Computed values

Formula & Case & Functional & Remark & Mean cation Bader charge in cation plane 1 [e] & Mean cation Bader charge in cation plane 2 [e] & Mean cation Bader charge in cation plane 3 [e] & Mean cation Bader charge in cation plane 4 [e] & Mean cation Bader charge in cation plane 5 [e] & Mean cation Bader charge in cation plane 6 [e] \\
\hline
short-circuited metal-ferroelectric-metal capacitor of P4mm BaTiO$_{3}$(001) with RuO$_{2}$-terminated SrRuO$_{3}$(001) as the metal & single-domain BaO-terminated slab at -1% biaxial misfit strain, 17 cation layers thick, cubic perovskite SrRuO$_{3}$ constrained to the slab's in-plane lattice, abrupt contacts, polarization directed away from the contact where layer numbering starts & r2SCAN+rVV10 & not checked against measurements & 1.57 & 2.29 & 1.56 & 2.29 & 1.56 & 2.29 \\